Simulation summary

PET-MAD-S 1.6 (machine-learned potential) gives MgIr2Pb2 [Pmmn, #59] a volume per atom of 20 Å³/atom.
GGA-PBEsol predicts that zinc-blende CdTe (sheared by +4.5% between the [001] and [110] axes) has a calculated band gap of 0.5 eV. Experimentally, unstrained CdTe (F-43m) has a band gap of 1.49 eV (300 K).
r²SCAN gives NaRuFeP2 [I-4m2, #119] a calculated density of 5.530 g/cm³, a mean nearest-neighbour (NN) spacing of 2.411 Å, a lattice parameter a of 3.902 Å, a c of 9.539 Å and a mean Na-site bond distance (CN = 16) of 3.055 Å.
BEEF-vdW gives spinel MgTi2O4 (+1.2% strain applied along the [111] axis) an electronic density of states near the Fermi level (within about 0.4 eV) of 0.631 states/eV per atom.
BEEF-vdW predicts that Rb2GeSb2 [Ibam, #72] has a mh* (harmonic average over directions) of 0.761 m₀.
r²SCAN+SOC predicts that CaPb3Ge2O8 [C2, #5] (-0.5% strain applied along the [010] axis) (remark: doubtful) has a mh* (harmonic average over directions) of 1.927 m₀.
r²SCAN predicts that Ca2MnRh3 [R-3m, #166] has a total magnetic moment per atom of 0.0 Bohr magnetons per atom.
HSE predicts that Nb3VCr2Co2 [Cmcm] (remark: doubtful: it includes the strain energy of another functional's geometry) has a ΔEf of 0.3 eV/atom.
GLLB-SC predicts that SrPdP6 [C2/m, #12] has a CBM effective mass of 0.19 m₀.
HISS gives AlAsSSe3 [P1, #1] (uniaxial [010] strain of +1.6%, laterally clamped) a calculated band gap of 2.5 eV.
SevenNet-0 (machine-learned potential) gives PtGe4S3Te2 [I4mm] (remark: without LO-TO splitting) a highest-frequency Γ mode without LO–TO splitting of 336 cm⁻¹.
MACE-MPA-0 (machine-learned potential) gives AlSnSb [P-3m1, #164] a minimum optical phonon frequency ω_min at the Γ point (imaginary modes negative) of 19.47 cm⁻¹.
PET-OMat-S (machine-learned potential) predicts that LaAg4Al3 [R-3m, #166] (remark: without LO-TO splitting) has a highest-frequency Γ mode without LO–TO splitting of 267 cm⁻¹.
M06-HF predicts that Li6TaBiO8 [Fmm2, #42] has a calculated band gap of 10.0 eV.
r²SCAN gives Ti2NbN3 [Immm, #71] (-2% (010) biaxial strain) a lattice parameter a of 2.971 Å, a b of 4.336 Å, a c of 8.968 Å, a calculated density of 6.630 g/cm³, a mean nearest-neighbour (NN) spacing of 2.087 Å and a shortest center-to-vertex distance in the N coordination polyhedron of 2.066 Å.
LDA predicts that Mg4Sc5Ni [P4/mmm] (+2% uniaxial strain along [001]) has an electronic density of states near the Fermi level (within about 0.2 eV) of 1.034 states/eV per atom, an energy relative to the unstrained structure of 0.909 meV per atom and a tension-positive uniaxial stress of 0.715 GPa.
PET-OMat-S (machine-learned potential) predicts that ZrTiVN3 [P3m1] (-3% biaxial strain in the (11-20) plane) has an energy relative to the unstrained structure of 26.40 meV per atom and an avg. in-plane stress (+ = tension) of -14.52 GPa.
PET-OMAD-S (machine-learned potential) gives ordered Mg0.2Hg0.4Zn0.4Se [I-4m2, #119] a shear modulus (VRH average) of 17.41 GPa, a Young's modulus (Voigt–Reuss–Hill average) of 47.15 GPa, an elastic stiffness c11 of 83.38 GPa, an elastic stiffness c12 of 30.32 GPa, an elastic stiffness c13 of 47.09 GPa and an elastic stiffness c33 of 68.10 GPa.
N12 gives Na2InH5 [P4/mmm] a mh* (harmonic average over directions) of 0.780 m₀.
GGA-PBEsol predicts that CdHgZn2Te4 [Pm] (-1.2% biaxial strain in the (001) plane) has a volume per atom of 31 Å³/atom.
LDA predicts that LiLaTi2O6 [Amm2] has a calculated smallest valence-to-conduction band gap at the same k-point of 2.639 eV.
GGA-PBEsol gives Zr4Ni5Pt3Sn4 [P-43m] an electronic density of states near the Fermi level (within about 0.4 eV) of 0.591 states/eV per atom.
HSE gives Ir7Ga3 [C2/m, #12] a ΔEf of -0.1 eV/atom.
LDA gives AsSeCl [P21/m] a ΔEf of -0.5 eV/atom.
rSCAN gives Ca2AuO2Cl [R-3m] (-1% biaxial strain in the (0001) plane) a CBM effective mass of 0.58 m₀.
r²SCAN predicts that CsAuS2O8 [P-1, #2] has a mh* (harmonic average over directions) of 2.721 m₀.
r²SCAN predicts that Ni3Au2CuSn2 [Pm, #6] (+1.2% strain applied along the [100] axis) has a maximum first-shell Cu–neighbour separation r_max of 2.978 Å and a mean ε_trans of -0.472 %.
GGA-PBEsol gives L12 Pt3Ag [Pm-3m] (remark: doubtful) an electronic density of states near the Fermi level (within about 0.2 eV) of 0.915 states/eV per atom.
GGA-PBEsol gives Fe5RhPt2 [I4/mmm, #139] ((001) biaxial strain, ε∥ = +2%, ε⊥ = 0) an electronic density of states near the Fermi level (within about 0.2 eV) of 1.174 states/eV per atom, a spin polarization ratio near the Fermi energy of -34.90 %, a largest local spin magnetic moment μ_spin of 2.811 μ_B, a MAE per atom (> 0 for easy axis) of 1.093 meV per atom, a MAE per unit volume (positive for easy-axis anisotropy) of 13.27 MJ/m³ and a mL (most magnetic element) of 0.084 μ_B.
MACE-MPA-0 (machine-learned potential) gives BaLaPt4 [F-43m] a volume per atom of 21 Å³/atom.
EAM (force field) predicts that WFeNi6 [P4/mmm, #123] (under 10 GPa pressure) has a volume per atom of 11 Å³/atom.
rev-vdW-DF2 predicts that H2Pb2O3 [P-3m1] has a calculated density of 7.412 g/cm³, a mean nearest-neighbour (NN) spacing of 1.666 Å, a lattice parameter a of 3.798 Å, a c of 8.326 Å and a mean Pb-site bond distance (CN = 6) of 2.597 Å. Experiment gives H2Pb2O3 (phase not stated) a density of 7.592 g/cm³.